Calculated properties

Q: What does r2SCAN give for tetragonal Sr$_4$CdZn (space group P4/mmm)?
A: The interband ε$_2$ at 3 eV is 3.5 and the interband ε$_2$ at 5 eV is 3.2.

Task: estimate the r2SCAN result for orthorhombic Pt$_2$CuZn$_8$ (space group Immm).
Answer: interband ε$_2$ at 3 eV 12 and interband ε$_2$ at 5 eV 5.6

Task: estimate the r2SCAN result for Y2MgNi3Ge4 (space group P-4m2).
Answer: interband ε$_2$ at 3 eV 11 and interband ε$_2$ at 5 eV 11

Task: estimate the r2SCAN result for orthorhombic SrRh$_2$B$_2$ (space group Fddd).
Answer: interband ε$_2$ at 3 eV 13 and interband ε$_2$ at 5 eV 5.6

Q: What does r2SCAN give for tetragonal BaMgRhIn$_2$ (space group P4/mmm)?
A: The interband ε$_2$ at 3 eV is 13 and the interband ε$_2$ at 5 eV is 4.7.

Q: What does r2SCAN give for tetragonal Pt$_9$AgZn$_2$ (space group P4/mmm)?
A: The interband ε$_2$ at 0.5 eV is 108, the interband ε$_2$ at 0.75 eV is 69, the interband ε$_2$ at 1 eV is 64, the interband ε$_2$ at 1.25 eV is 36, the interband ε$_2$ at 1.5 eV is 31 and the interband ε$_2$ at 2 eV is 21.

Task: estimate the r2SCAN result for tetragonal La$_2$Rh$_3$ZnSb$_4$ (space group P$\bar{4}$m2).
Answer: interband ε$_2$ at 0.5 eV 35, interband ε$_2$ at 0.75 eV 30, interband ε$_2$ at 1 eV 22, interband ε$_2$ at 1.25 eV 19, interband ε$_2$ at 1.5 eV 15 and interband ε$_2$ at 2 eV 14

Q: What does r2SCAN give for orthorhombic CaCu$_2$AlSi (space group Imm2)?
A: The interband ε$_2$ at 0.5 eV is 24, the interband ε$_2$ at 0.75 eV is 17, the interband ε$_2$ at 1 eV is 11, the interband ε$_2$ at 1.25 eV is 12, the interband ε$_2$ at 1.5 eV is 18 and the interband ε$_2$ at 2 eV is 14.

Task: estimate the r2SCAN result for cubic ZrCu$_2$Zn (space group F$\bar{4}$3m).
Answer: interband ε$_2$ at 3 eV 14 and interband ε$_2$ at 5 eV 12

Task: estimate the r2SCAN result for triclinic Pt$_6$AuB$_3$ (space group P1).
Answer: interband ε$_2$ at 3 eV 14 and interband ε$_2$ at 5 eV 9.2

Task: estimate the r2SCAN result for orthorhombic Sr$_2$AgIn$_2$ (space group Amm2).
Answer: interband ε$_2$ at 0.5 eV 53, interband ε$_2$ at 0.75 eV 33, interband ε$_2$ at 1 eV 34, interband ε$_2$ at 1.25 eV 23, interband ε$_2$ at 1.5 eV 11 and interband ε$_2$ at 2 eV 8.6

Task: estimate the r2SCAN+rVV10 result for monoclinic Sn$_6$AsTe$_3$S$_2$ (space group C2/m).
Answer: interband ε$_2$ at 3 eV 18 and interband ε$_2$ at 5 eV 4.0

Q: What does r2SCAN give for monoclinic Pd$_8$As$_2$Te (space group C2/m)?
A: The interband ε$_2$ at 3 eV is 12 and the interband ε$_2$ at 5 eV is 6.2.

Q: What does r2SCAN give for orthorhombic MoIr$_2$Al$_8$ (space group Immm)?
A: The interband ε$_2$ at 0.5 eV is 11, the interband ε$_2$ at 0.75 eV is 15, the interband ε$_2$ at 1 eV is 17, the interband ε$_2$ at 1.25 eV is 15, the interband ε$_2$ at 1.5 eV is 13 and the interband ε$_2$ at 2 eV is 13.

Task: estimate the r2SCAN result for Gd (space group Fm-3m).
Answer: interband ε$_2$ at 3 eV 11 and interband ε$_2$ at 5 eV 4.0

Task: estimate the r2SCAN result for MgHfAgAu (space group F-43m).
Answer: interband ε$_2$ at 3 eV 8.6 and interband ε$_2$ at 5 eV 7.1

Q: What does r2SCAN give for Ti6WRu5 (space group Immm)?
A: The interband ε$_2$ at 0.5 eV is 37, the interband ε$_2$ at 0.75 eV is 21, the interband ε$_2$ at 1 eV is 12, the interband ε$_2$ at 1.25 eV is 13, the interband ε$_2$ at 1.5 eV is 24 and the interband ε$_2$ at 2 eV is 43.

Q: What does r2SCAN give for tetragonal Ba$_2$Au$_4$Ge$_3$Bi (space group P$\bar{4}$m2)?
A: The interband ε$_2$ at 0.5 eV is 70, the interband ε$_2$ at 0.75 eV is 34, the interband ε$_2$ at 1 eV is 24, the interband ε$_2$ at 1.25 eV is 19, the interband ε$_2$ at 1.5 eV is 16 and the interband ε$_2$ at 2 eV is 11.

Task: estimate the r2SCAN result for trigonal Pt$_3$Sb$_2$ (space group P$\bar{3}$m1).
Answer: interband ε$_2$ at 3 eV 13 and interband ε$_2$ at 5 eV 7.7

Task: estimate the r2SCAN result for tetragonal Y$_2$ScAg$_3$ (space group P4/mmm).
Answer: interband ε$_2$ at 0.5 eV 69, interband ε$_2$ at 0.75 eV 50, interband ε$_2$ at 1 eV 17, interband ε$_2$ at 1.25 eV 9.2, interband ε$_2$ at 1.5 eV 7.4 and interband ε$_2$ at 2 eV 6.2

Q: What does r2SCAN give for cubic Ta$_6$PtIn (space group Pm$\bar{3}$)?
A: The interband ε$_2$ at 0.5 eV is 95, the interband ε$_2$ at 0.75 eV is 34, the interband ε$_2$ at 1 eV is 31, the interband ε$_2$ at 1.25 eV is 42, the interband ε$_2$ at 1.5 eV is 49 and the interband ε$_2$ at 2 eV is 32.

Q: What does r2SCAN give for NbMo5 (space group C2/m)?
A: The interband ε$_2$ at 0.5 eV is 28, the interband ε$_2$ at 0.75 eV is 21, the interband ε$_2$ at 1 eV is 26, the interband ε$_2$ at 1.25 eV is 31, the interband ε$_2$ at 1.5 eV is 33 and the interband ε$_2$ at 2 eV is 29.

Q: What does r2SCAN+rVV10 give for tetragonal Hg$_2$TeSe (space group I$\bar{4}$2d)?
A: The interband ε$_2$ at 3 eV is 7.0 and the interband ε$_2$ at 5 eV is 8.7.

Task: estimate the r2SCAN result for cubic YMgAgAu (space group F$\bar{4}$3m).
Answer: interband ε$_2$ at 0.5 eV 84, interband ε$_2$ at 0.75 eV 45, interband ε$_2$ at 1 eV 21, interband ε$_2$ at 1.25 eV 11, interband ε$_2$ at 1.5 eV 8.0 and interband ε$_2$ at 2 eV 4.5